Computed values

RbKPdTe2 (Imm2) was studied in HSE, where its calculated energy band gap equals 1.21 eV.
rubidium calcium bromide (Pnma, #62) was studied in HSE, where its calculated energy band gap equals 5.84 eV.
Within HSE, BaSi(BO3)2 (R-3) is found to have a calculated energy band gap of 6.70 eV.
Mg<sub>3</sub>Rh<sub>5</sub>B<sub>2</sub> (P4/mbm, #127) was studied in r²SCAN, where its magnetic moment per atom equals 0.00 μB per atom.
Within r2SCAN+rVV10, BeBrCl (Cmmm, #65) is found to have a volume per atom of 22.8 Å³/atom.
Within r2SCAN+rVV10, HfSe<sub>2</sub>I<sub>2</sub> (C2/m, #12) is found to have an enthalpy of formation of -0.96 eV atom⁻¹.
Ga<sub>2</sub>GeP<sub>2</sub> (Imm2, #44) was studied in r²SCAN, where its calculated energy band gap equals 1.39 eV.
Na<sub>2</sub>Ca(CO<sub>3</sub>)<sub>2</sub> (P1, #1) (temperature: 800) was studied in PET-MAD, where its average coefficient of linear thermal expansion between 300 K and 800 K from MD simulations using a universal machine-learning potential equals 30.3 ×10⁻⁶ K⁻¹.